DFT results

According to r2SCAN meta-GGA, Ta at the Σ5 (210)[001] symmetric tilt grain boundary in fcc Rh (substituting for Rh, 3.1 solute atoms per nm²) has a shortest Ta-Rh distance of 2.59 Å, a Bader charge of the Ta solute of 1.60 e and an expansion normal to the boundary, relative to the clean one of 0.06 Å.